Calculated properties

Within r²SCAN with half a core hole, an O atom (of a hydroxyl; neighbours Zn at 2.05 Å (which has 4 O), In at 2.10 Å (5 O), Zn at 2.10 Å (4 O); H at 1.042 Å; 1.04 Å from the defect) at interstitial H (charge +1; as a hydroxyl; nearest metals Zn at 2.5 Å, In at 2.6 Å, Ga at 2.6 Å, Zn at 2.6 Å and Zn at 2.8 Å) in InGaZnO4 in a low-density amorphous state at 4.75 g/cm³ (broadened by 1 eV, energy scale aligned to the experimental peak of ZnO) (remark: not checked against measurements; a learned potential made the glass; includes a lasting rearrangement of the glass) is found to have an oxygen K-edge photoabsorption cross section at peak 1 of 3 of 0.61 Mb, an O K-edge XAS intensity at the top of peak 2 of 3 (as a cross section) of 0.82 Mb and a σ_peak (O K-edge XAS, peak 3 of 3) of 1.59 Mb.
Within HSE06, the B–H complex (B(C)–H(i)) in 4H-SiC (4H polytype, charge -1, spin 1/2, on the quasi-cubic site of C, about Cs symmetry, nucleus: C with 4 Si at 1.87 to 1.89 Å, 3.4 Å from the atom with the most spin, mean of 2 alike) (remark: this charge is never the stable one) is found to have an isotropic ¹³C hyperfine coupling constant of 34.9 MHz, a ¹³C anisotropic hyperfine parameter b (A∥ = a + 2b) of 0.40 MHz, a local spin population from Voronoi analysis of 0.008 electrons, an atomic s spin population ρ_s (PAW sphere) of 0.004 electrons and a N_p↑ − N_p↓ in the atom's PAW sphere of 0.002 electrons.
Within HSE06 ΔSCF on r²SCAN+rVV10 geometries, a surface O atom (bonded to Si, and to Si of the adsorbate; 2.3 Å below the adsorbate-free surface's top heavy atom) beside reacted SiCl4 (split into Cl3Si (on O) and Cl (on Si)) on amorphous SiO2 with 4.1 Si-CH3 groups/nm² (0.69 nm⁻² coverage) (remark: its lab check passed, but had no case like this; one small patch, and a learned potential made the glass; other products may be lower) is found to have an E_B(O 1s) (adsorbate-free surface E_vac = 0, calibrated to one experimental line) of 537.58 eV and an O 1s binding energy shift relative to the substrate peak of 0.30 eV.
Within r²SCAN+rVV10, the band of the skeletal bend at Hf bonded to three Cl and three O (mixed with the bend of OH bonded to three Hf; antisymmetric Hf-O stretch of O bonded to three Hf; one mode per cell) at the reacting site after the step O-H* + HfCl4 → O-HfCl3* + HCl on hydroxylated m-HfO2(001) with 7.6 bridging OH/nm² (simulation cell of 1.1 nm²) (remark: the product may have lower forms; less sure, as it couples to atoms that were held) is found to have a proportion of the band due to the named motion of 24 %.